Computed values

transition-state theory on rev-vdW-DF2//r2SCAN+rVV10 (no better than guessing on published processes) gives the initial uptake of tricarbonyl(cycloheptatriene)molybdenum after the inhibitor aniline (100 Pa; a full layer wherever it stays) on clean Mo(110) vs. amorphous SiO2 with 4.1 OH/nm² (gas-phase precursor at a pressure of 10 Pa) (remark: this method missed its lab check on sticking probabilities; first steps on ideal surfaces, not a film's selectivity; one patch of a glass that a learned potential made; the limits are for a further step that takes 1 s or no time; the slab has a lower form; this approach missed its lab check on selectivity; uptake on Mo(110) is rough; uptake on SiO2 may be too low) a lower limit of log10 of the uptake rate on Mo(110) over that on SiO2 (150 °C) of -18.5, a lower limit of log10 of the uptake rate on Mo(110) over that on SiO2 (250 °C) of -15.5, a lower limit of log10 of the uptake rate on Mo(110) over that on SiO2 (350 °C) of -14.1, a upper limit of log10 of the uptake rate on Mo(110) over that on SiO2 (150 °C) of -16.8, a upper limit of log10 of the uptake rate on Mo(110) over that on SiO2 (250 °C) of -11.7 and a upper limit of log10 of the uptake rate on Mo(110) over that on SiO2 (350 °C) of -8.9.